First-principles data

YPt<sub>2</sub>Si<sub>2</sub> (I4/mmm), r²SCAN geometry by LAK + Boltzmann transport with a constant mean free path (remark: the same calculation in r2SCAN missed its lab check) → ordinary low-field Hall coefficient R<sub>H</sub> for B ∥ a at 295 K (negative for electrons) 1.67 ×10⁻¹⁰ m³/C, low-field ordinary Hall coeff. (295 K, B ∥ c, n-type negative) -0.112 ×10⁻¹⁰ m³/C, ordinary Hall coefficient R<sub>0</sub> in the weak-field limit at 295 K, averaged over directions (negative for electron-like carriers) 1.08 ×10⁻¹⁰ m³/C